First-principles data

the gas-phase oxygen transfer Ir(C2H4)(acac) + N2O → IrO(C2H4)(acac) + N2 (acac: acetylacetonate) was studied in PW6B95-D3(BJ)//ωB97X-D3(BJ) (remark: the same calculation in ωB97M-V missed its lab check on transition metals' reaction enthalpies; strong spin-orbit coupling is left out), where its reaction enthalpy at 298 K equals -255.5 kJ/mol.
Within ωB97M-V//ωB97X-D3(BJ), the ligand-exchange pathway from PtCl2(CO)2 + Al(C2H5)3 to Pt(C2H5)Cl(CO)2 + Al(C2H5)2Cl in the gas phase (remark: not checked against measurements) is found to have a reaction enthalpy at 298 K of -124.2 kJ/mol, a Gibbs energy of reaction at 100 °C and 1 bar of -126.8 kJ/mol, a Gibbs energy of reaction at 200 °C and 1 bar of -127.5 kJ/mol, a Gibbs energy of reaction at 300 °C and 1 bar of -128.2 kJ/mol and a Gibbs energy of reaction at 400 °C and 1 bar of -128.9 kJ/mol.
Within PW6B95-D3(BJ)//ωB97X-D3(BJ), the reaction of Ga(CH<sub>3</sub>)<sub>3</sub> with PH<sub>3</sub> to form Ga(CH<sub>3</sub>)<sub>2</sub>(PH<sub>2</sub>) and CH<sub>4</sub> in the gas phase is found to have a reaction enthalpy at 298 K of -65.0 kJ/mol.
Within r2SCAN-D4//ωB97X-D3(BJ), the gas-phase abstraction Hf(N(CH3)2)3Cp + CH3 → Hf(CH3NCH2)(N(CH3)2)2Cp + CH4 (remark: the same calculation in ωB97M-V missed its lab check on transition metals' reaction enthalpies) is found to have a reaction enthalpy at 298 K of -68.4 kJ/mol.
the gas-phase protolysis TiCpCl3 + CH3OH → Ti(CH3O)Cl3 + CpH was studied in ωB97M-V//ωB97X-D3(BJ) (remark: this method missed its lab check on transition metals' reaction enthalpies), where its reaction enthalpy at 298 K equals 12.3 kJ/mol, its Gibbs energy of reaction at 100 °C and 1 bar equals 7.0 kJ/mol, its Gibbs energy of reaction at 200 °C and 1 bar equals 6.6 kJ/mol, its Gibbs energy of reaction at 300 °C and 1 bar equals 6.3 kJ/mol and its Gibbs energy of reaction at 400 °C and 1 bar equals 6.1 kJ/mol.
Within CCSD(T)//ωB97X-D3(BJ), the gas-phase ligand-exchange reaction IrCl(CO)<sub>3</sub> + SiH(CH<sub>3</sub>)<sub>3</sub> → IrH(CO)<sub>3</sub> + SiCl(CH<sub>3</sub>)<sub>3</sub> (remark: not checked against measurements) is found to have a reaction enthalpy at 298 K of -40.8 kJ/mol.
Within r2SCAN-D4//ωB97X-D3(BJ), the reaction of Hf(CH<sub>3</sub>O)<sub>2</sub>Cl<sub>2</sub> with CH<sub>3</sub>OH to form Hf(CH<sub>3</sub>O)<sub>3</sub>Cl and HCl in the gas phase (remark: the same calculation in ωB97M-V missed its lab check on transition metals' reaction enthalpies) is found to have a reaction enthalpy at 298 K of 25.4 kJ/mol.
the homogeneous gas-phase protolytic reaction between TiI4 and CH3SH producing Ti(CH3S)I3 and HI was studied in r2SCAN-D4//ωB97X-D3(BJ) (remark: the same calculation in ωB97M-V missed its lab check on transition metals' reaction enthalpies), where its reaction enthalpy at 298 K equals 35.4 kJ/mol.
the gas-phase ligand-exchange reaction WH<sub>2</sub>(CH<sub>3</sub>)<sub>4</sub> + SiH<sub>4</sub> → WH<sub>3</sub>(CH<sub>3</sub>)<sub>3</sub> + SiH<sub>3</sub>CH<sub>3</sub> was studied in r2SCAN-D4//ωB97X-D3(BJ) (remark: not checked against measurements), where its reaction enthalpy at 298 K equals -55.7 kJ/mol.
Within CCSD(T)//ωB97X-D3(BJ), the gas-phase ligand exchange SnH2Cl2 + AlH3 → SnH3Cl + AlH2Cl (remark: not checked against measurements) is found to have a reaction enthalpy at 298 K of -79.3 kJ/mol.
the gas-phase protolysis Ru(MeCp)2 + HCl → Ru(MeCp)Cl + MeCpH (MeCpH: 1-methylcyclopentadiene) was studied in r2SCAN-D4//ωB97X-D3(BJ) (remark: the same calculation in ωB97M-V missed its lab check on transition metals' reaction enthalpies), where its reaction enthalpy at 298 K equals 181.0 kJ/mol.
the gas-phase protolysis RhCp(CO)2 + CH3CH2OH → Rh(CH3CH2O)(CO)2 + CpH was studied in ωB97M-V//ωB97X-D3(BJ) (remark: this method missed its lab check on transition metals' reaction enthalpies), where its reaction enthalpy at 298 K equals 149.9 kJ/mol, its Gibbs energy of reaction at 100 °C and 1 bar equals 149.5 kJ/mol, its Gibbs energy of reaction at 200 °C and 1 bar equals 149.5 kJ/mol, its Gibbs energy of reaction at 300 °C and 1 bar equals 149.5 kJ/mol and its Gibbs energy of reaction at 400 °C and 1 bar equals 149.6 kJ/mol.
Within PBE0-D3(BJ)//ωB97X-D3(BJ), the reaction of RuH<sub>2</sub>F<sub>3</sub> with H<sub>2</sub> to form RuH<sub>3</sub>F<sub>2</sub> and HF in the gas phase (remark: the same calculation in ωB97M-V missed its lab check on transition metals' reaction enthalpies; a species has a lower, rearranged form; a species is a high-lying doublet, not what would really form) is found to have a reaction enthalpy at 298 K of -143.3 kJ/mol.
Within CCSD(T)//ωB97X-D3(BJ), the gas-phase protolysis SiCl3OCH3 + CH3OH → SiCl2(OCH3)2 + HCl is found to have a reaction enthalpy at 298 K of -30.4 kJ/mol.
Within r2SCAN-D4//ωB97X-D3(BJ), the gas-phase oxidative addition RhCp(CO) + H2S → RhHCp(SH)(CO) (remark: the same calculation in ωB97M-V missed its lab check on transition metals' reaction enthalpies) is found to have a reaction enthalpy at 298 K of -170.0 kJ/mol.
Within r2SCAN-D4//ωB97X-D3(BJ), the bimolecular gas-phase abstraction step SiCl<sub>3</sub> + MoCl<sub>4</sub> → SiCl<sub>4</sub> + MoCl<sub>3</sub> (remark: the same calculation in ωB97M-V missed its lab check on transition metals' reaction enthalpies) is found to have a reaction enthalpy at 298 K of -92.3 kJ/mol.
the gas-phase ligand-exchange reaction GaF<sub>3</sub> + SiCl<sub>4</sub> → GaClF<sub>2</sub> + SiCl<sub>3</sub>F was studied in PBE0-D3(BJ)//ωB97X-D3(BJ) (remark: not checked against measurements), where its reaction enthalpy at 298 K equals -82.7 kJ/mol.
Within PBE0-D3(BJ)//ωB97X-D3(BJ), the reaction of WCl<sub>5</sub> with PH<sub>3</sub> to form W(PH<sub>2</sub>)Cl<sub>4</sub> and HCl in the gas phase (remark: the same calculation in ωB97M-V missed its lab check on transition metals' reaction enthalpies; strong spin-orbit coupling is left out) is found to have a reaction enthalpy at 298 K of 25.3 kJ/mol.
the gas-phase ligand exchange SiH2I2 + SiCl4 → SiHClI2 + SiHCl3 was studied in PW6B95-D3(BJ)//ωB97X-D3(BJ) (remark: not checked against measurements), where its reaction enthalpy at 298 K equals -2.3 kJ/mol.
the gas-phase protolysis HfH2I2 + H2 → HfH3I + HI was studied in PW6B95-D3(BJ)//ωB97X-D3(BJ) (remark: the same calculation in ωB97M-V missed its lab check on transition metals' reaction enthalpies), where its reaction enthalpy at 298 K equals 194.0 kJ/mol.
the reaction of YCl<sub>3</sub> with HI to form YCl<sub>2</sub>I and HCl in the gas phase was studied in r2SCAN-D4//ωB97X-D3(BJ) (remark: the same calculation in ωB97M-V missed its lab check on transition metals' reaction enthalpies), where its reaction enthalpy at 298 K equals 9.3 kJ/mol.
Within PW6B95-D3(BJ)//ωB97X-D3(BJ), the gas-phase protolysis Mo(CH2CHCH2)Cp(CO)2 + HN(CH3)2 → Mo(N(CH3)2)Cp(CO)2 + CH3CHCH2 (remark: the same calculation in ωB97M-V missed its lab check on transition metals' reaction enthalpies) is found to have a reaction enthalpy at 298 K of 42.8 kJ/mol.
the gas-phase reaction RhHCl2 → RhCl + HCl was studied in CCSD(T)//PBE0-D3(BJ) (remark: not checked against measurements; a ground state's spin is unsure; spin-orbit coupling is treated only roughly; a large T1 diagnostic; the program warned about an electronic state), where its reaction enthalpy at 298 K equals 121.9 kJ/mol.
the homogeneous gas-phase silylation step RhCl(PF3)2 + SiH2Cl2 → Rh(SiHCl2)(PF3)2 + HCl was studied in PBE0-D3(BJ)//ωB97X-D3(BJ) (remark: not checked against measurements; an atom bridges the metal and another atom in the product), where its reaction enthalpy at 298 K equals -1.2 kJ/mol.